Calculated properties

Crystal  Symmetry  System  Functional  Volume [Å³/atom]
CuNiCo2  P2_1/m, No. 11  uniaxially strained by -1.5% along [100]  r2SCAN  10.8